Computed values

Pb4Se3Te (#44); GGA-PBEsol; ρ: 6.854 g cm⁻³; ⟨dNN⟩: 2.959 angstrom; a: 4.793 angstrom; b lattice parameter: 12.44 angstrom; lattice constant c: 9.702 angstrom; Pb-site bond length averaged over the 4 nearest neighbours: 3.025 angstrom
PbZn4SSe4 (#119); r2SCAN+rVV10; hole effective mass (harmonic mean over directions): 0.779 m₀
Si4GeSn3 (#25), at 2 GPa; GFN1-xTB (tight binding); mean atomic volume: 25.0 Å3/atom
NbC (Cmcm), on the lattice of NbB; HSE06 hybrid DFT; D(E) averaged from about 0.2 eV below to about 0.2 eV above EF: 0.433 states/eV per atom; avg. Fermi velocity vF: 6.841 10⁵ m/s